{"formula": "tetragonal CsK4CuO2Se", "sg": "P4/mmm", "case": "[001] axis strained by +1.5%, remaining dimensions unchanged", "xc": "DFT-r2SCAN", "energy relative to the unstrained cell [meV/atom]": 1.199, "uniaxial stress, positive in tension [GPa]": 0.852}
{"formula": "ZrTiPt2Si2", "sg": "P-4m2", "case": "-1.5% biaxial strain in the (001) plane", "xc": "DFT-PBEsol", "energy relative to the unstrained cell [meV/atom]": 5.751, "mean in-plane stress, positive in tension [GPa]": -3.423}
{"formula": "B20 manganese silicide", "case": "+2.25% isotropic strain within the (001) plane", "xc": "PET-OMat-S (machine-learned potential)", "energy relative to the unstrained cell [meV/atom]": 12.32, "mean in-plane stress, positive in tension [GPa]": 7.296}
{"formula": "monoclinic Ta6O", "sg": "C2/m", "case": "ε_biax = +2.4% in the (001) plane, all other strains zero", "xc": "SevenNet-0 (machine-learned potential)", "energy relative to the unstrained cell [meV/atom]": 20.79, "mean in-plane stress, positive in tension [GPa]": 7.948}
{"formula": "monoclinic NaLa2TaO6", "sg": "P21/c", "case": "-0.8% isotropic strain within the (010) plane", "xc": "r2SCAN+SOC", "energy relative to the unstrained cell [meV/atom]": 0.993, "mean in-plane stress, positive in tension [GPa]": -1.452}
{"formula": "chalcopyrite CGSe", "case": "-0.5% isotropic strain within the (100) plane", "xc": "r2SCAN+D4", "energy relative to the unstrained cell [meV/atom]": 0.300, "mean in-plane stress, positive in tension [GPa]": -0.447}
{"formula": "trigonal Ga2BP3", "sg": "P3m1", "case": "-1.5% isotropic strain within the (0001) plane", "xc": "PET-OMat-S (machine-learned potential)", "energy relative to the unstrained cell [meV/atom]": 4.984, "mean in-plane stress, positive in tension [GPa]": -3.104}
{"formula": "Rb2LiIrBr6", "sg": "P-3m1", "case": "+2.4% biaxial strain in the (11-20) plane, other dimensions held", "xc": "rev-vdW-DF2", "energy relative to the unstrained cell [meV/atom]": 3.473, "mean in-plane stress, positive in tension [GPa]": 0.723}
{"formula": "monoclinic W2AlGaS8", "sg": "Cm", "case": "[010], [100] shear strain component = +2.25%", "xc": "PET-OMat-S (machine-learned potential)", "energy relative to the unstrained cell [meV/atom]": 0.996, "shear stress [GPa]": 0.750}
{"formula": "tetragonal Na2LiTaS4", "sg": "P-42m", "case": "[100] axis strained uniaxially by -2%", "xc": "DFT-PBEsol", "energy relative to the unstrained cell [meV/atom]": 1.147, "uniaxial stress, positive in tension [GPa]": -0.525}
{"formula": "rhombohedral InAlN2", "sg": "R-3m", "case": "ε_biax = +1.6% in the (11-20) plane, all other strains zero", "xc": "DFT-PBEsol", "energy relative to the unstrained cell [meV/atom]": 8.019, "mean in-plane stress, positive in tension [GPa]": 7.837}
{"formula": "gamma-Ge3N4", "sg": "Fd-3m", "case": "-1.5% uniaxial strain along [111]", "xc": "PBEsol+D3(BJ)", "energy relative to the unstrained cell [meV/atom]": 3.814, "uniaxial stress, positive in tension [GPa]": -8.065}
{"formula": "hexagonal Ca4N2ClI", "sg": "P-6m2", "case": "[11-20] axis strained uniaxially by -3%", "xc": "PET-OMat-S (machine-learned potential)", "energy relative to the unstrained cell [meV/atom]": 6.763, "uniaxial stress, positive in tension [GPa]": -3.457}
{"formula": "chalcopyrite zinc tin diarsenide", "case": "[001] axis strained uniaxially by -2.4%", "xc": "vdW-DF2", "energy relative to the unstrained cell [meV/atom]": 2.381, "uniaxial stress, positive in tension [GPa]": -1.069}
{"formula": "hexagonal PtNi5", "sg": "P-6m2", "case": "-1.5% isotropic strain within the (0001) plane", "xc": "HSEsol", "remark": "doubtful", "energy relative to the unstrained cell [meV/atom]": 64.68, "mean in-plane stress, positive in tension [GPa]": -1.954}
{"formula": "tetragonal Cs2CaCl2I2", "sg": "I4/mmm", "case": "[100] axis strained uniaxially by -1.5%", "xc": "MACE-MPA-0 (machine-learned potential)", "energy relative to the unstrained cell [meV/atom]": 0.925, "uniaxial stress, positive in tension [GPa]": -0.476}
{"formula": "SiCN2", "sg": "Pmn21", "case": "+3% biaxial strain in the (001) plane, other dimensions held", "xc": "MACE-MPA-0 (machine-learned potential)", "energy relative to the unstrained cell [meV/atom]": 26.75, "mean in-plane stress, positive in tension [GPa]": 14.43}
{"formula": "trigonal Hf2TiS6", "sg": "P-3m1", "case": "-2% isotropic strain within the (0001) plane", "xc": "r2SCAN+D3(BJ)", "energy relative to the unstrained cell [meV/atom]": 9.881, "mean in-plane stress, positive in tension [GPa]": -3.837}
{"formula": "VNi", "sg": "P21/m", "case": "-1.6% uniaxial strain along [010]", "xc": "SevenNet-l3i5 (machine-learned potential)", "energy relative to the unstrained cell [meV/atom]": 1.779, "uniaxial stress, positive in tension [GPa]": -3.034}
{"formula": "tetragonal YCo2Ge2", "sg": "I4/mmm", "case": "ε_biax = +3% in the (001) plane, all other strains zero", "xc": "MACE-MPA-0 (machine-learned potential)", "energy relative to the unstrained cell [meV/atom]": 22.73, "mean in-plane stress, positive in tension [GPa]": 7.150}
{"formula": "rhombohedral CrMo3Ru2", "sg": "R-3m", "case": "ε_biax = +2.4% in the (11-20) plane, all other strains zero", "xc": "HISS", "energy relative to the unstrained cell [meV/atom]": 32.07, "mean in-plane stress, positive in tension [GPa]": 14.18}
{"formula": "beta-Si3N4", "sg": "P63/m", "case": "+1.5% biaxial strain in the (0001) plane, other dimensions held", "xc": "DFT (LDA)", "energy relative to the unstrained cell [meV/atom]": 8.562, "mean in-plane stress, positive in tension [GPa]": 8.690}
{"formula": "In6NP2As3", "sg": "P3m1", "case": "+2% biaxial strain in the (0001) plane, other dimensions held", "xc": "r2SCAN+D3(BJ)-ATM", "energy relative to the unstrained cell [meV/atom]": 9.511, "mean in-plane stress, positive in tension [GPa]": 2.912}
{"formula": "MgZnO2", "sg": "R3m", "case": "+3.6% biaxial strain in the (10-10) plane", "xc": "DFT-r2SCAN", "energy relative to the unstrained cell [meV/atom]": 18.62, "mean in-plane stress, positive in tension [GPa]": 7.024}
{"formula": "bronze-phase titanium(IV) oxide", "case": "[001], [010] shear strain component = +1.5%", "xc": "DFT-r2SCAN", "energy relative to the unstrained cell [meV/atom]": 0.531, "shear stress [GPa]": 0.954}
{"formula": "rhombohedral LaCoH6", "sg": "R-3m", "case": "-1.5% isotropic strain within the (0001) plane", "xc": "DFT (LDA)", "energy relative to the unstrained cell [meV/atom]": 2.066, "mean in-plane stress, positive in tension [GPa]": -2.862}
{"formula": "gupeiite (triiron silicide)", "case": "[110] axis strained by -3.6%, remaining dimensions unchanged", "xc": "DFT-PBEsol", "remark": "doubtful", "energy relative to the unstrained cell [meV/atom]": 19.28}
{"formula": "BaSrO4", "sg": "Cmmm", "case": "+1% biaxial strain in the (100) plane, other dimensions held", "xc": "BEEF-vdW", "energy relative to the unstrained cell [meV/atom]": 1.032, "mean in-plane stress, positive in tension [GPa]": 1.357}
{"formula": "Sr2Ru4Si2AsP", "sg": "Amm2", "case": "-3% uniaxial strain along [010]", "xc": "mBEEF", "remark": "doubtful", "energy relative to the unstrained cell [meV/atom]": 13.67}
{"formula": "CsTlO2", "sg": "R-3m", "case": "-2.25% biaxial strain in the (0001) plane", "xc": "SevenNet-0 (machine-learned potential)", "energy relative to the unstrained cell [meV/atom]": 8.347, "mean in-plane stress, positive in tension [GPa]": -3.236}
{"formula": "orthorhombic BeHF", "sg": "I212121", "case": "-3% isotropic strain within the (100) plane", "xc": "DFT-r2SCAN", "energy relative to the unstrained cell [meV/atom]": 4.236, "mean in-plane stress, positive in tension [GPa]": -2.273}
{"formula": "orthorhombic GeSiO4", "sg": "Cmmm", "case": "[001], [100] shear strain component = +3%", "xc": "rigid-ion Morse (force field)", "energy relative to the unstrained cell [meV/atom]": 5.346, "shear stress [GPa]": 6.442}